Simulation summary

formula & space group & system & functional & remark & net magnetic moment μ [μB/atom] & measured \\
\hline
Ti4CoAu & P4/mmm & - & PBEsol & - & 0.06 & - \\
monoclinic AgMnInTe$_3$ & Cm & spins up-up-down & HSE06 & - & 0.28 & - \\
trigonal Hf$_2$VS$_2$Se$_4$ & P-3m1 & +1.6% uniaxial strain along [0001], other dimensions held & v2-sregTM & - & 0.12 & - \\
tetragonal Mg$_4$VO$_5$ & I4/m & spins up-up-down & PBEsol+SOC & - & 0.10 & - \\
trigonal CuCo$_3$Au$_3$In$_3$ & P3m1 & - & PBEsol & - & 0.24 & - \\
L12 FePd$_3$ & Pm-3m & spins ferromagnetic & vdW-DF-cx & - & 1.07 & FePd3 (Cu3Au type (L1_2), Pm-3m): saturation moment per atom = 0.975 μB \\
CrNi2Al3 & P4/mmm & - & r2SCAN & not the ground state & 0.00 & - \\
trigonal Ba$_3$Ta$_2$CrO$_9$ & P-3m1 & -1% uniaxial strain along [0001] & r2SCAN-L & - & 0.13 & - \\